HoCu4Al8 in I4/mmm | r²SCAN | spectral extent of optical hyperbolicity: 0.00 eV | average interband ε₂ between 800 and 2500 nm: 59
monoclinic Ca4Cu2Ag5 in P2/m | r²SCAN | spectral extent of optical hyperbolicity: 0.00 eV | average interband ε₂ between 800 and 2500 nm: 31
tetragonal La2GaSn8 in P4/mmm | r²SCAN | spectral extent of optical hyperbolicity: 0.00 eV | average interband ε₂ between 800 and 2500 nm: 66
orthorhombic CaPd5Sb2 in Immm | r²SCAN | spectral extent of optical hyperbolicity: 0.00 eV | average interband ε₂ between 800 and 2500 nm: 34